Computed values

HSE06 on r2SCAN geometries predicts that a Ga atom (bonded to 4 O at 1.79 to 1.89 Å) (the lower in coupling of 2 such) in amorphous Ga-Zn mixed oxide with a molar Ga-to-Zn ratio of 2:1 (defect-free, quenched sample 3) (remark: such values missed their lab check; a learned potential made the glass; the sign means little, as η is near 1) has a quadrupole coupling C_Q of ⁷¹Ga of -22.2 MHz.
r²SCAN predicts that a Ga atom (bonded to 4 O; 3.25 Å from the defect) at an O vacancy (charge +2; the missing O was bonded to 1 In, 1 Ga and 1 Zn; nearest metals Ga at 1.9 Å, Zn at 2.0 Å, In at 2.6 Å, Ga at 3.3 Å and Ga at 3.3 Å) in amorphous In-Ga-Zn oxide (In:Ga:Zn = 2:1:2) (remark: such values missed their lab check; a learned potential made the glass; includes a lasting rearrangement of the glass) has a quadrupole coupling C_Q of ⁷¹Ga of 17.2 MHz and a field-gradient asymmetry η of 0.10.
HSE06 on r2SCAN geometries gives a Ga atom (bonded to 4 O; 3.90 Å from the defect) at an O vacancy (charge 0; the missing O was bonded to 3 Ga; nearest metals Ga at 1.3 Å, Ga at 1.4 Å, Ga at 3.0 Å, Ga at 3.2 Å and Ga at 3.5 Å) in amorphous Ga-Zn mixed oxide with a molar Ga-to-Zn ratio of 5:1 (remark: such values missed their lab check; a learned potential made the glass; includes a lasting rearrangement of the glass) a quadrupole coupling C_Q of ⁷¹Ga of -12.1 MHz.
HSE06 on r2SCAN geometries predicts that a Ga atom (neighbours O at 1.84, 1.89, 1.92 and 2.01 Å; H at 1.71 Å; nearest metal Ga at 2.90 Å; 1.71 Å from the defect) at interstitial H (charge -1; as H on metal; nearest metals Ga at 1.7 Å, Ga at 2.0 Å, In at 3.1 Å, In at 3.1 Å and In at 3.3 Å) in amorphous In-Ga mixed oxide with a molar In-to-Ga ratio of 1:1 (remark: such values missed their lab check; a learned potential made the glass; usually not the lowest form at this charge; the sign means little, as η is near 1) has a quadrupole coupling C_Q of ⁷¹Ga of 9.9 MHz and a field-gradient asymmetry η of 0.99.
r²SCAN predicts that a Ga atom (bonded to 4 O; 3.19 Å from the defect) at interstitial H (charge -1; as a hydroxyl; nearest metals Ga at 2.4 Å, Ga at 2.4 Å, Ga at 2.5 Å, Ga at 3.0 Å and Ga at 3.2 Å) in Ga2O3 in the amorphous phase (remark: such values missed their lab check; a learned potential made the glass; metals trap two of the electrons) has a quadrupole coupling C_Q of ⁷¹Ga of -15.3 MHz and a field-gradient asymmetry η of 0.59.
LAK on r2SCAN geometries gives a Ga atom (bonded to 5 O; 3.49 Å from the defect) at interstitial H (charge +1; as a hydroxyl; nearest metals Zn at 2.4 Å, Ga at 2.5 Å, In at 2.7 Å, Zn at 2.8 Å and Zn at 2.9 Å) in amorphous In-Ga-Zn-O (In:Ga:Zn = 1:2:1) (remark: such values missed their lab check; a learned potential made the glass; the sign means little, as η is near 1) a quadrupole coupling C_Q of ⁷¹Ga of -13.7 MHz.
HSE06 on r2SCAN geometries gives a Ga atom (bonded to 4 O at 1.77 to 1.86 Å) in amorphous In-Ga-Zn-O (In:Ga:Zn = 1:4:1) (defect-free, quenched sample 6) (remark: such values missed their lab check; a learned potential made the glass) a quadrupole coupling C_Q of ⁷¹Ga of -22.3 MHz.
r²SCAN gives a Ga atom (with a share of the trapped electrons; neighbours O at 1.88 and 1.92 Å; H at 1.69 Å; nearest metal Ga at 2.47 Å; 1.09 Å from the defect) at an O vacancy holding one H (charge -1; as H on metal; the missing O was bonded to 2 Ga and 2 Zn; nearest metals Ga at 1.1 Å, Ga at 1.7 Å, Zn at 2.3 Å, Zn at 2.4 Å and Zn at 3.5 Å) in amorphous Ga-Zn oxide (Ga:Zn = 1:1) (remark: such values missed their lab check; a learned potential made the glass; metals trap two of the electrons) a quadrupole coupling C_Q of ⁷¹Ga of 12.7 MHz and a field-gradient asymmetry η of 0.50.
LAK on r2SCAN geometries predicts that a Ga atom (with a share of the trapped electrons; neighbours O at 1.89, 1.92 and 1.94 Å; nearest metal Zn at 2.46 Å; 1.58 Å from the defect) at an O vacancy holding one H (charge -1; as H on metal; the missing O was bonded to 1 Ga and 3 Zn; nearest metals Ga at 1.6 Å, Zn at 1.7 Å, Zn at 2.1 Å, Zn at 2.2 Å and Zn at 3.0 Å) in amorphous Ga-Zn mixed oxide with a molar Ga-to-Zn ratio of 1:5 (remark: such values missed their lab check; a learned potential made the glass; it may ionize in a larger cell; metals trap two of the electrons, and in HSE06 such forms are almost never as stable as charge +1) has a quadrupole coupling C_Q of ⁷¹Ga of -20.0 MHz and a field-gradient asymmetry η of 0.46.
r²SCAN predicts that a Ga atom (bonded to 5 O at 1.88 to 1.97 Å) in amorphous In-Ga oxide (In:Ga = 1:5) (defect-free, quenched sample 5) (remark: such values missed their lab check; a learned potential made the glass) has a quadrupole coupling C_Q of ⁷¹Ga of 16.8 MHz and a field-gradient asymmetry η of 0.14.
r²SCAN predicts that a Ga atom (bonded to 4 O; 3.62 Å from the defect) at an O vacancy holding two H (charge 0; as two H on metals; the missing O was bonded to 2 Ga; nearest metals Ga at 1.7 Å, Ga at 1.9 Å, Ga at 2.6 Å, In at 3.4 Å and In at 3.5 Å) in amorphous In-Ga mixed oxide with a molar In-to-Ga ratio of 1:2 (remark: such values missed their lab check; a learned potential made the glass; includes a lasting rearrangement of the glass) has a quadrupole coupling C_Q of ⁷¹Ga of 19.9 MHz and a field-gradient asymmetry η of 0.38.
r²SCAN gives a Ga atom (bonded to 4 O; 2.42 Å from the defect) at interstitial H (charge +1; as a hydroxyl; nearest metals Ga at 2.4 Å, Zn at 2.4 Å, Zn at 2.5 Å, Zn at 2.9 Å and Zn at 3.0 Å) in amorphous Ga-Zn mixed oxide with a molar Ga-to-Zn ratio of 1:2 (remark: such values missed their lab check; a learned potential made the glass; includes a lasting rearrangement of the glass) a quadrupole coupling C_Q of ⁷¹Ga of -14.1 MHz and a field-gradient asymmetry η of 0.67.
HSE06 on r2SCAN geometries predicts that a Ga atom (bonded to 5 O at 1.89 to 2.02 Å) in amorphous In-Ga-Zn-O (In:Ga:Zn = 2:3:1) (defect-free, quenched sample 3) (remark: such values missed their lab check; a learned potential made the glass) has a quadrupole coupling C_Q of ⁷¹Ga of 15.3 MHz.
LAK on r2SCAN geometries gives a Ga atom (bonded to 4 O; 3.73 Å from the defect) at an O vacancy (charge +2; the missing O was bonded to 2 In and 1 Ga; nearest metals In at 2.0 Å, Ga at 2.1 Å, In at 2.7 Å, Zn at 3.1 Å and Ga at 3.1 Å) in amorphous In-Ga-Zn-O (In:Ga:Zn = 4:1:1) (remark: such values missed their lab check; a learned potential made the glass) a quadrupole coupling C_Q of ⁷¹Ga of -16.6 MHz.
r²SCAN gives a Ga atom (bonded to 5 O at 1.87 to 2.04 Å) in amorphous In-Ga mixed oxide with a molar In-to-Ga ratio of 2:1 (defect-free, quenched sample 6) (remark: such values missed their lab check; a learned potential made the glass) a quadrupole coupling C_Q of ⁷¹Ga of 9.3 MHz and a field-gradient asymmetry η of 0.85.
LAK on r2SCAN geometries predicts that a Ga atom (bonded to 5 O; 3.46 Å from the defect) at an O vacancy (charge +2; the missing O was bonded to 1 In, 1 Ga and 2 Zn; nearest metals Zn at 1.9 Å, Ga at 2.2 Å, In at 2.6 Å, Zn at 2.7 Å and Zn at 3.0 Å) in low-density a-InGaZnO4 (ρ = 4.75 g/cm³) (remark: such values missed their lab check; a learned potential made the glass; includes a lasting rearrangement of the glass) has a quadrupole coupling C_Q of ⁷¹Ga of -20.6 MHz.
LAK on r2SCAN geometries gives a Ga atom (bonded to 4 O; 3.66 Å from the defect) at an O vacancy holding one H (charge -1; as H on metal; the missing O was bonded to 2 In and 2 Ga; nearest metals Ga at 1.6 Å, In at 2.1 Å, Ga at 2.2 Å, In at 2.8 Å and Zn at 3.4 Å) in amorphous In-Ga-Zn oxide (In:Ga:Zn = 3:2:1) (remark: such values missed their lab check; a learned potential made the glass; it may ionize in a larger cell; metals trap two of the electrons, and in HSE06 such forms are almost never as stable as charge +1) a quadrupole coupling C_Q of ⁷¹Ga of 19.8 MHz.
HSE06 on r2SCAN geometries predicts that a Ga atom (bonded to 4 O at 1.81 to 1.89 Å) in amorphous In-Ga-Zn-O (In:Ga:Zn = 2:1:1) (defect-free, quenched sample 8) (remark: such values missed their lab check; a learned potential made the glass) has a quadrupole coupling C_Q of ⁷¹Ga of -26.8 MHz.
r²SCAN predicts that a Ga atom (bonded to 4 O; 3.40 Å from the defect) at an O vacancy with one H 3.9 Å away (charge -1; as H on metal; the missing O was bonded to 2 Ga and 1 Zn; the metals nearest to the vacant site are Zn at 1.2 Å, Ga at 1.8 Å, Ga at 2.2 Å, Zn at 3.1 Å and Zn at 3.6 Å) in amorphous In-Ga-Zn oxide (In:Ga:Zn = 1:3:2) (remark: such values missed their lab check; a learned potential made the glass; metals trap two of the electrons, and in HSE06 such forms are almost never as stable as charge +1; includes a lasting rearrangement of the glass) has a quadrupole coupling C_Q of ⁷¹Ga of 11.8 MHz and a field-gradient asymmetry η of 0.55.